DFT results

Within the study of a defect (r2SCAN+rVV10, against HSE06's band edges), interstitial Cd in PbSnTe2 (P4/mmm) is found to have a defect formation energy at mid-gap under the most favorable growth conditions of 1.77 eV and a ΔEf of the interstitial (EF at mid-gap, μ of the pure element) of 1.30 eV.